{"compound": "PdZn8", "space_group": "I4/mmm", "method": "PBEsol", "density of states within about 0.2 eV of the Fermi level [states/eV per atom]": 0.233, "shear modulus (Hill average) [GPa]": 30.67, "Young's modulus (Hill average) [GPa]": 84.20, "elastic constant C11 [GPa]": 163.8, "elastic constant C12 [GPa]": 68.50, "elastic constant C13 [GPa]": 96.09}
{"compound": "Ba2SrAu6", "space_group": "P6/mmm", "method": "HISS", "density of states within about 0.2 eV of the Fermi level [states/eV per atom]": 0.270}
{"compound": "(10-11)-oriented FeRh4Si2 surface", "space_group": "R-3m", "system": "3.5 Å thick film", "method": "HSE06", "density of states within about 0.2 eV of the Fermi level [states/eV per atom]": 0.362, "largest spin moment on one atom [μB]": 3.553}
{"compound": "V5Cr4", "space_group": "I4/mmm", "system": "(110) surface, 12.3 Å film", "method": "PBEsol", "density of states within about 0.2 eV of the Fermi level [states/eV per atom]": 1.042}
{"compound": "Ge2ScY2", "space_group": "P4/mbm", "method": "HSE06", "density of states within about 0.2 eV of the Fermi level [states/eV per atom]": 0.570}
{"compound": "eta-Mn3N2", "space_group": "I4/mmm", "system": "(110) surface, 7.9 Å film", "method": "HSEsol", "remark": "not the ground state", "density of states within about 0.2 eV of the Fermi level [states/eV per atom]": 0.296, "spin polarisation near the Fermi level [%]": -0.17, "largest spin moment on one atom [μB]": 3.985}
{"compound": "InBi3Te4", "space_group": "I4/mmm", "system": "(100) surface, 12.8 Å film", "method": "PBEsol", "remark": "doubtful", "density of states within about 0.2 eV of the Fermi level [states/eV per atom]": 0.492}
{"compound": "(110)-oriented CrHf2In surface", "space_group": "P4/mmm", "system": "6.9 Å thick film", "method": "HSE06", "density of states within about 0.2 eV of the Fermi level [states/eV per atom]": 0.426, "spin polarisation near the Fermi level [%]": -27.02, "largest spin moment on one atom [μB]": 3.495}
{"compound": "(100)-oriented Au2BaBiSb surface", "space_group": "P4/nmm", "system": "9.9 Å thick film", "method": "r2SCAN", "density of states within about 0.2 eV of the Fermi level [states/eV per atom]": 0.339}
{"compound": "Co2CuSn4", "space_group": "R-3m", "method": "vdW-DF-C09", "density of states within about 0.2 eV of the Fermi level [states/eV per atom]": 0.569}
{"compound": "(110)-oriented CoRuTaZn surface", "space_group": "F-43m", "system": "8.5 Å thick film", "method": "BLYP", "density of states within about 0.2 eV of the Fermi level [states/eV per atom]": 0.633}
{"compound": "CoV", "system": "(110) film, about 10 Å thick, with Ru for the outermost Co", "method": "HSE06", "density of states within about 0.2 eV of the Fermi level [states/eV per atom]": 0.455, "spin polarisation near the Fermi level [%]": 19.43, "largest spin moment on one atom [μB]": 1.821}
{"compound": "(10-10)-oriented AuGaPd2Sc4 surface", "space_group": "R-3m", "system": "4.0 Å thick film", "method": "r2SCAN", "density of states within about 0.2 eV of the Fermi level [states/eV per atom]": 0.945}
{"compound": "MgHfSb", "space_group": "P4/nmm", "system": "(001) surface, 14.7 Å film", "method": "PBEsol+SOC", "density of states within about 0.2 eV of the Fermi level [states/eV per atom]": 0.330}
{"compound": "Se4SnZr", "space_group": "C2/m", "system": "two-dimensional structure, 2-layer", "method": "r²SCAN+rVV10", "density of states within about 0.2 eV of the Fermi level [states/eV per atom]": 0.170}
{"compound": "(100)-oriented Cu5GePt2 surface", "space_group": "Pbam", "system": "10.5 Å thick film", "method": "PBEsol", "density of states within about 0.2 eV of the Fermi level [states/eV per atom]": 0.328}
{"compound": "ScSiZr", "space_group": "P4/nmm", "method": "HSE06", "density of states within about 0.2 eV of the Fermi level [states/eV per atom]": 0.443}
{"compound": "LaPt", "space_group": "Fm-3m", "system": "(110) surface, 8.4 Å film", "method": "vdW-DF-cx", "density of states within about 0.2 eV of the Fermi level [states/eV per atom]": 0.668}
{"compound": "SrIn2Bi", "system": "(100) film, about 10 Å thick (on the ordered crystal's own axes)", "method": "HSE06", "remark": "doubtful", "density of states within about 0.2 eV of the Fermi level [states/eV per atom]": 0.377}
{"compound": "(110)-oriented CrN5Ti4 surface", "space_group": "I4/mmm", "system": "8.4 Å thick film", "method": "LDA", "remark": "not the ground state", "density of states within about 0.2 eV of the Fermi level [states/eV per atom]": 0.372, "spin polarisation near the Fermi level [%]": -8.46, "largest spin moment on one atom [μB]": 3.386}
{"compound": "Nb2W", "space_group": "I4/mmm", "system": "(001) surface, 4.9 Å film", "method": "LDA", "remark": "doubtful", "density of states within about 0.2 eV of the Fermi level [states/eV per atom]": 1.128}
{"compound": "(11-20)-oriented CGeV2 surface", "space_group": "P6_3/mmc", "system": "4.5 Å thick film", "method": "HSE06", "density of states within about 0.2 eV of the Fermi level [states/eV per atom]": 0.414}
{"compound": "IPSrZr", "space_group": "R3m", "method": "HSE06", "density of states within about 0.2 eV of the Fermi level [states/eV per atom]": 0.255, "mean Fermi velocity [10⁵ m/s]": 1.824}
{"compound": "WRu2Ga", "space_group": "P4/mmm", "system": "(110) surface, 8.4 Å film", "method": "HSE06", "density of states within about 0.2 eV of the Fermi level [states/eV per atom]": 0.520}